Compound, Space group, Case, Theory, Remark, Result, measured
PdS₂, -, ultrathin sheet, r²SCAN, doubtful, reciprocal of the direction-averaged inverse hole effective mass 2.699 mₑ, -
Ga₂AlYN₄, I-4, -, GGA-PBEsol, -, reciprocal of the direction-averaged inverse hole effective mass 1.734 mₑ, -
AlGaN₂O₈, C2, -, GGA-PBE, doubtful, reciprocal of the direction-averaged inverse hole effective mass 4.088 mₑ, -
NaTaO3, R-3, -, GGA-PBEsol, doubtful, reciprocal of the direction-averaged inverse hole effective mass 2.341 mₑ, -
NbBiLi₂O₆, Fm-3m, -, LDA+U, doubtful, reciprocal of the direction-averaged inverse hole effective mass 1.540 mₑ, -
Sc₂B₃N₅, C2, -, GGA-PBEsol, doubtful, reciprocal of the direction-averaged inverse hole effective mass 0.977 mₑ, -
CrNaS₂, C2/m, -, GGA-PBE, -, reciprocal of the direction-averaged inverse hole effective mass 1.946 mₑ; largest atomic spin magnetic moment 2.804 Bohr magnetons, "CrNaS2 (R-3m): ordered moment 2.48 μB (for Cr, powder neutron diffraction)"
tetragonal TiBaO₃, P4mm, uniaxial strain ∥ [100]: +0.5%, r²SCAN, doubtful, reciprocal of the direction-averaged inverse hole effective mass 1.228 mₑ, -